{"compound": "KFeF6", "space_group": "R-3m", "method": "B3LYP", "elastic modulus C44 [GPa]": 5.98, "largest on-site spin moment [μ_B]": 2.534, "Poisson's ratio (Hill)": 0.337, "longitudinal sound velocity v_l (polycrystalline) [km s⁻¹]": 2.804, "polycrystalline shear wave velocity [km s⁻¹]": 1.390, "Debye temperature from elastic constants [K]": 187.8}
{"compound": "CoMo₂B₂", "space_group": "Immm", "method": "RPA@r2SCAN", "enthalpy of formation [eV per atom]": -0.45}